When an O atom (bonded to 1 In, 1 Ga and 1 Zn; 1.46 Å from the defect) at interstitial H (charge +1; as a hydroxyl; nearest metals Ga at 2.3 Å, Zn at 2.5 Å, Ga at 2.7 Å, In at 2.7 Å and Ga at 3.0 Å) in amorphous 3:2:1 indium-gallium-zinc oxide is calculated with r2SCAN (remark: such values missed their lab check; a learned potential made the glass), the ¹⁷O NMR quadrupolar coupling parameter C_Q is -3.16 MHz and the EFG asymmetry parameter η is 0.79.

When an O atom (bonded to 3 Ga; 2.65 Å from the defect) at interstitial H (charge -1; as a hydroxyl; nearest metals Ga at 2.4 Å, Ga at 2.6 Å, Zn at 2.7 Å, Ga at 2.8 Å and Ga at 2.8 Å) in amorphous Ga-Zn-O with Ga:Zn = 1:1 is calculated with LAK on r²SCAN geometries (remark: such values missed their lab check; a learned potential made the glass; metals trap two of the electrons), the ¹⁷O NMR quadrupolar coupling parameter C_Q is 5.37 MHz.

When an O atom (bonded to 2 Ga and 1 Zn at 1.84 to 1.96 Å) in amorphous 1:4:1 indium-gallium-zinc oxide (quenched, defect-free, sample ID 3) is calculated with r2SCAN (remark: such values missed their lab check; a learned potential made the glass), the ¹⁷O NMR quadrupolar coupling parameter C_Q is 5.52 MHz and the EFG asymmetry parameter η is 0.60.

When an O atom (bonded to 1 Ga and 2 Zn at 1.80 to 1.90 Å) in amorphous Ga-Zn oxide (Ga:Zn = 2:1) (defect-free, quenched sample 4) is calculated with HSE06 on r²SCAN geometries (remark: such values missed their lab check; a learned potential made the glass), the ¹⁷O NMR quadrupolar coupling parameter C_Q is 5.42 MHz.

We ran LAK on r²SCAN geometries on an O atom (bonded to 1 In and 2 Ga; to 1 In and 3 Ga without the defect; 3.33 Å from the defect) at an O vacancy holding one H (charge +1; as H on metal; the missing O was bonded to 1 In and 2 Ga; nearest metals Ga at 1.8 Å, Ga at 1.9 Å, In at 2.1 Å, Ga at 3.0 Å and Ga at 3.3 Å) in amorphous In-Ga-O with In:Ga = 1:2 (remark: such values missed their lab check; a learned potential made the glass) and found that its ¹⁷O NMR quadrupolar coupling parameter C_Q is 2.82 MHz.

We ran r2SCAN on an O atom (bonded to 4 In at 2.16 to 2.26 Å) in amorphous In2O3 (defect-free, quenched sample 6) (remark: such values missed their lab check; a learned potential made the glass) and found that its ¹⁷O NMR quadrupolar coupling parameter C_Q is 0.92 MHz and its EFG asymmetry parameter η is 0.89.

We ran r2SCAN on an O atom (bonded to 1 In and 2 Ga; 2.87 Å from the defect) at an O vacancy holding two H (charge +2; as one H on metal and a hydroxyl; the missing O was bonded to 2 In and 2 Ga; nearest metals Ga at 1.9 Å, In at 2.2 Å, In at 2.3 Å, Ga at 3.3 Å and Ga at 3.5 Å) in amorphous In-Ga-O with In:Ga = 2:1 (remark: such values missed their lab check; a learned potential made the glass) and found that its ¹⁷O NMR quadrupolar coupling parameter C_Q is 5.21 MHz and its EFG asymmetry parameter η is 0.72.

When an O atom (bonded to 2 Ga and 1 Zn; 3.44 Å from the defect) at interstitial H (charge -1; as a hydroxyl; nearest metals Zn at 2.5 Å, Ga at 2.5 Å, Ga at 2.6 Å, Ga at 2.6 Å and Ga at 2.8 Å) in amorphous Ga-Zn-O with Ga:Zn = 5:1 is calculated with LAK on r²SCAN geometries (remark: such values missed their lab check; a learned potential made the glass; metals trap two of the electrons), the ¹⁷O NMR quadrupolar coupling parameter C_Q is 5.04 MHz.